Computed values

MoNb3W2 (space group No. 99), (110) facet, 6.8-Å-thick slab by r2SCAN -> density of states within about 0.2 eV of the Fermi energy 1.073 states/eV per atom
Hf2Se6Ta (space group No. 148), two-dimensional (2D) nanosheet, 3-layer by vdW-DF-C09 -> density of states within about 0.2 eV of the Fermi energy 0.428 states/eV per atom
C3Mo2Zr2 (space group No. 160), (11-20) facet, 4.7-Å-thick slab by r2SCAN -> density of states within about 0.2 eV of the Fermi energy 0.513 states/eV per atom
AlB2 (space group No. 191), (11-20) facet, 6.0-Å-thick slab by r²SCAN+D3(BJ) -> density of states within about 0.2 eV of the Fermi energy 0.226 states/eV per atom